Crystal & Space group & Case & Method & Remark & Result \\
\hline
amorphous In-Ga-Zn oxide (In:Ga:Zn = 10:1:1) & - & O atom (bonded to 3 In at 2.12 to 2.15 Å), defect-free, quenched sample 4 & DFT (r2SCAN) & such values missed their lab check; a learned potential made the glass & quadrupole coupling C_Q of ¹⁷O 5.20 MHz; field-gradient asymmetry η 0.01 \\
gaseous RuI(CO)2 & - & name: dicarbonyliodoruthenium & r2SCAN-D4//ωB97X-D3(BJ) & not checked against measurements; probably a little low, as the bonds to iodine come out too short & vertical electron affinity 2.48 eV; anion vertical detachment energy 2.83 eV \\
α-cristobalite SiO$_2$(101) surface with 4.9 single silanol groups per nm² & - & C atom (in C4H10Ga; bonded to 3 H and C; one of 2 alike) of the adsorbed product of the step O-H* + GaEt3 → O-GaEt2* + C2H6, at a coverage of 0.61/nm² & HSE06 ΔSCF on r2SCAN+rVV10 geometries & not checked against measurements; the product may have lower forms & core-level C 1s binding-energy shift (relative to C bonded to 3 H and C in gaseous GaEt3) -0.47 eV \\
CoSi$_2$(111) (bare, Si-Co-Si termination) & - & surface Co atom (bonded to 7 Si, and to S of the adsorbate; 0.3 Å below the adsorbate-free surface's top heavy atom) beside intact adsorbed H2S, at a coverage of 0.91/nm² & RPBE ΔSCF on r2SCAN+rVV10 geometries & its lab check passed, but had no case like this; at best metastable, as a reacted form is lower & core-level Co 2p3/2 binding-energy shift (relative to the substrate's own line) -0.16 eV \\
an isolated pair of neutral Ar and Lu atoms & - & lowest electronic state found, head-on collision, by centre-of-mass energy & scalar-relativistic Hartree-Fock & not checked against measurements & distance of closest approach (at 1 eV) 2.568 Å; distance of closest approach (at 3 eV) 2.125 Å; distance of closest approach (at 10 eV) 1.758 Å; distance of closest approach (at 30 eV) 1.439 Å; distance of closest approach (at 100 eV) 1.094 Å; distance of closest approach (at 300 eV) 0.831 Å \\
W(C6H6)2 adsorbed on Si-terminated tetragonal WSi2(112) & - & - & rev-vdW-DF2 & this method missed its lab check on binding energies & harmonic free energy of adsorption at 10 Pa (200 °C) 0.11 eV; harmonic free energy of adsorption at 10 Pa (300 °C) 0.38 eV; harmonic free energy of adsorption at 10 Pa (400 °C) 0.64 eV \\
β-ZrF4(100) & - & ligand transfer F* + SiHCl(CH3)2 → Cl* + SiHF(CH3)2, which hands Cl to a top Zr atom (originally bonded to 6 F), 1.54 nm² cell & r2SCAN+rVV10 & - & zero-point correction to the activation barrier (from the adsorbed state) 0.00 eV; zero-point correction to the transition-state energy (relative to the separated reactants) 0.04 eV; zero-point correction to the adsorption energy before reaction 0.04 eV; zero-point correction to the reaction energy (from the separated reactants to the separated products) 0.00 eV \\
LiF(100) & - & reaction Li(acac)* → Li vacancy + Li(acac)(g) at a top Li atom (originally bonded to 5 F), 1.18 nm² cell & r2SCAN+rVV10 & not checked against measurements & desorption energy of the etch product 2.43 eV \\
the reactant complex of the gas-phase insertion WBr5 + SiH2 → W(SiH2Br)Br4 & - & doublet & PBE0-D3(BJ)//ωB97X-D3(BJ) & not checked against measurements; strong spin-orbit coupling is left out & enthalpy at 298 K relative to the separated reactants -143.8 kJ/mol \\
dissociative electron capture by gaseous GaOBr to give GaO + Br⁻ & - & - & PBE0-D3(BJ)//ωB97X-D3(BJ) & not checked against measurements & thermochemical threshold energy at 0 K -0.15 eV \\
amorphous In-Ga-Zn oxide (In:Ga:Zn = 3:1:2) & - & In atom (bonded to 6 O; to 5 O without the defect; 2.64 Å from the defect) at interstitial H (charge +1; as a hydroxyl; nearest metals In at 2.6 Å, In at 2.6 Å, In at 2.7 Å, Ga at 2.8 Å and Ga at 2.9 Å) & LAK on r2SCAN geometries & such values missed their lab check, which had only other elements; a learned potential made the glass & quadrupole coupling C_Q of ¹¹⁵In 158 MHz \\
amorphous hydrogenated silicon carbonitride (a-SiCN:H) containing 21 at.% hydrogen (Si$_{46}$N$_{32}$C$_{26}$H$_{28}$ model) & - & reaction Si-C + NH3 → Si-NH2 + H-C of one molecule with one Si-C bond, at a typical Si–C linkage of 1.9 Å, target Si bonded to 2 N and 2 C, leaving C to 2 H and 2 Si, with Si–C–X angles of 107°, 110° and 112° & r2SCAN+rVV10 & barely checked against measurements; the glass is a bond-switching model; this glass's gap and easiest reactions may be those of defects; probably about 0.2 eV too low, to judge by coupled cluster on molecules; the highest of 2 saddles; a higher saddle may lie on the way & transition-state energy (relative to the free gas and the empty glass) 2.52 eV \\
hydrogenated amorphous silicon carbonitride (SiCN:H) with 39% H (modelled as Si36N22C28H54) & - & one Ne atom & r2SCAN+rVV10 & not checked against measurements; the glass is a bond-switching model & barrier to permeation (highest point of the easiest path through the glass, relative to the free gas, median over 5 cells) 0.11 eV; barrier to permeation with zero-point energy (highest point of the easiest path through the glass, relative to the free gas, median over 5 cells) 0.13 eV; barrier to diffusion (highest point of the easiest path through the glass, relative to the lowest site, median over 5 cells) 0.24 eV; barrier to diffusion with zero-point energy (highest point of the easiest path through the glass, relative to the lowest site, median over 5 cells) 0.24 eV \\
monoclinic hafnium oxide & P2$_1$/c, monoclinic & vacancy on the O sublattice neighboring a Ti atom occupying a Hf lattice site ($\mathrm{V_{O}}$–$\mathrm{Ti_{Hf}}$), charge +1, spin 1/2, on the O site with 3 Hf at a mean 2.08 Å, about C1 symmetry, nucleus: O with 1 Ti at 2.02 Å and 3 Hf at 2.14 to 2.23 Å, 2.02 Å from the atom with the most spin & PBEsol on HSE06 geometries & - & isotropic ¹⁷O hyperfine coupling a -1.57 MHz; axial ¹⁷O hyperfine coupling b (A∥ = a + 2b) -2.90 MHz; quadrupole coupling eQVzz/h of ¹⁷O -0.84 MHz; net spin on the atom (in its Voronoi cell) 0.016 electrons \\
wurtzite Al0.67Sc0.33N with Y on 16.7% of the cation sites & - & stress-free, one quasi-random Al24Sc16Y8N48 cell, uniform polarization reversal through the layered hexagonal structure & r2SCAN+rVV10 & - & spontaneous polarization (half the charge switched along c) 89.5 μC/cm²; mean travel of the anions relative to the cations 0.915 Å; effective charge of an anion over its travel -3.07 e \\
N_O in amorphous Ga-Zn oxide (Ga:Zn = 5:1) & - & site: O, original bond lengths: O–Ga 1.90 and 1.92 Å, O–Zn 2.01 and 2.12 Å & hybrid DFT (HSE06) & a learned potential made the glass; not checked against measurements, and a related check on crystals missed; a single hole may be bound too weakly; one site in one model & effective correlation energy U -0.41 eV \\
a-InGaZnO$_4$ (cooling rate 3 K/ps) & - & Zn atom (bonded to 4 O; to 5 O without the defect; 2.32 Å from the defect) at an O vacancy (charge +2; the missing O was bonded to 1 In, 1 Ga and 2 Zn; nearest metals Zn at 2.1 Å, Zn at 2.3 Å, In at 2.5 Å, Zn at 3.0 Å and Ga at 3.1 Å) & LAK on r2SCAN geometries & such values missed their lab check; a learned potential made the glass; includes a lasting rearrangement of the glass & quadrupole coupling C_Q of ⁶⁷Zn -20.9 MHz \\
TiN(001)/a-HfO$_2$/TiN(001) stack with 5.2 extra O atoms per nm² & - & O atom (bonded to 1 Ti at 1.73 Å and 1 Hf at 2.22 Å with an angle of 134°; 2.1 Å into the amorphous HfO2 from the electrode's outer plane) in a stack & LAK ΔSCF on r2SCAN geometries & atoms' shifts narrowly missed their lab check; one small model of the interface; the stack has a lower, rebuilt form; the oxide's binding energies are probably too high & core-level O 1s binding energy (from the Fermi level, calibrated to one measured line) 529.43 eV \\
TiAl & P4/mmm & S migration by the interstitial mechanism, in the fastest direction, along [001], under 1 bar each of H2S and H2, as if the solution stayed dilute and no compound formed & RPBE + harmonic transition-state theory on rescaled r2SCAN geometries and vibrations & not checked against measurements; run without spin, though r2SCAN would give the crystal moments & log10 of the permeability in atoms/(m s) (100 °C) -15.2; log10 of the permeability in atoms/(m s) (400 °C) 0.6; log10 of the permeability in atoms/(m s) (800 °C) 8.0 \\
Ag occupying a single Ru vacancy in CsCl-type RuSi, 4.2 Å below the mixed Ru–Si termination of the (110) surface & - & - & BEEF-vdW on rescaled rev-vdW-DF2 geometries & the same calculation in rev-vdW-DF2 missed its lab check on pure metals; run without spin, though it may be magnetic & substitution energy (Ag taken from solid Ag, Ru returned to solid Ru) 3.31 eV \\
pair of neutral Si and W atoms in vacuum & - & head-on impact, CM-frame energies, lowest electronic state obtained & scalar-relativistic LDA & not checked against measurements; lacks spin-orbit coupling, which matters here & distance of closest approach (at 1 eV) 1.695 Å; distance of closest approach (at 3 eV) 1.631 Å; distance of closest approach (at 10 eV) 1.486 Å; distance of closest approach (at 30 eV) 1.284 Å; distance of closest approach (at 100 eV) 1.028 Å \\
Si$_{0.5}$Ge$_{0.5}$(100)-(2×1) with the dangling bond of each dimer atom saturated by one H & - & reaction Ge-H* + SiH4 → Ge-SiH3* + H2, 1.22 nm² supercell & r2SCAN+rVV10 & this method missed its lab check on barriers; one random arrangement of the alloy & activation barrier (from the adsorbed state) 2.04 eV; transition-state energy (relative to the separated reactants) 1.84 eV \\
amorphous Si$_3$N$_4$ with areal densities of 4.3 × 10¹⁴ NH$_2$/cm² and 4.3 × 10¹⁴ NH/cm² & - & C atom (in C5HF6O2, which has no bond to the surface; bonded to O and 2 C; one of 2 alike) of reacted hexafluoroacetylacetone (enol) (split into C5HF6O2 (with no bond to the surface) and H (on N)), at a coverage of 0.86/nm² & HSE06 ΔSCF on r2SCAN+rVV10 geometries & its lab check passed, but had no case like this; one small patch, and a learned potential made the glass; the surface is metastable, as it has a lower form; other products may be lower; less sure, as electrons probably drifted into a level that the hole pulls down & core-level C 1s binding energy (from the vacuum level of the adsorbate-free surface, calibrated to one measured line) 291.40 eV \\
W(110) + 28.3 O/nm² (adsorbed on the bare surface) & - & reaction H2O(g) → O(surface) + H2(g), 0.85 nm² surface cell & RPBE//r2SCAN+rVV10 & r2SCAN+rVV10 missed its lab check; a rebuilt layer, which a real surface needn't reach & mean reaction energy (from zero up to this coverage) -0.54 eV \\